trigonal YPtSbO<sub>6</sub> (P-31c), (10-12) surface plane | DFT (r2SCAN) (remark: on (10−12), O next to Pt, H to O) | final-state energy E<sub>FS</sub> for H<sub>2</sub>O dissociation onto adjacent sites, with this calculation's XC functional: -2.17 eV
TlIn16Se7S16 (Pmm2), (111) surface | DFT (r2SCAN) (remark: perhaps lowered by a distortion) | γ<sub>surf</sub>: 0.4 J m⁻²
rhombohedral K<sub>4</sub>Li<sub>3</sub>Tl<sub>2</sub>Ga<sub>3</sub>F<sub>18</sub> (R-3m), (10-14) surface plane | DFT (r2SCAN) | γ<sub>surf</sub>: 0.4 J m⁻²
rhombohedral ordered MgSn<sub>0.25</sub>Ge<sub>2.75</sub>Se<sub>6</sub> (R3) | r2SCAN+rVV10 | bulk modulus K: 34 GPa
hexagonal Zr<sub>7</sub>Nb<sub>2</sub>N<sub>10</sub> (P6<sub>3</sub>/mmc) | DFT (PBEsol) | theoretical band gap E<sub>g</sub>: 0.0 eV
orthorhombic BaBeH<sub>2</sub>F<sub>2</sub> (Pnma), (001) surface plane | DFT (r2SCAN) | ionisation energy: 5.4 eV
Hf2Pt2Cu2InAl (P-4m2) | DFT (r2SCAN) | atomic volume: 16 A^3/atom
orthorhombic RaCu<sub>2</sub>TiS<sub>4</sub> (P222<sub>1</sub>) | r2SCAN+rVV10 | G-modulus: 23 GPa | Young's modulus: 59 GPa
tetragonal Zr<sub>8</sub>CoNi<sub>3</sub>Pd<sub>4</sub>Sn<sub>8</sub> (I-4m2) | DFT (r2SCAN) | atomic volume: 20 A^3/atom
hexagonal LiSr<sub>4</sub>AsTe<sub>2</sub>Se (P6<sub>3</sub>/mmc) | r2SCAN+rVV10 | E<sub>f</sub>: -1.8 eV/atom
orthorhombic LaBC<sub>7</sub> (Cmcm) | DFT (r2SCAN) | bulk modulus K: 165 GPa
monoclinic Al<sub>2</sub>Ge<sub>5</sub>O<sub>13</sub> (C2/c), H<sub>i</sub> | the study of a defect in HSE06 (with r2SCAN+rVV10's lattice and size correction) | HSE06 ΔE<sub>form</sub>(H_i, q = +1) at the top of the valence band with the chemical potential taken from H<sub>2</sub> gas: -2.30 eV